SevenNet-l3i5 (machine-learned potential) gives Sr$_2$ZrTiO$_6$ (strontium zirconium titanium oxide) in Fm-3m, no. 225 (remark: doubtful: the cell and its end members may not have kept one structure) a mixing enthalpy with respect to Pm-3m SrTiO$_3$ and Pm-3m SrZrO$_3$ of 0.138 meV per atom.